Simulation summary

## Hf₂Pd₉Zn (P4/mmm)
r2SCAN meta-GGA results
colour CIELAB (L*): 81
colour CIELAB (a*): -1
colour CIELAB (b*): -3
colour CIELAB (C*): 3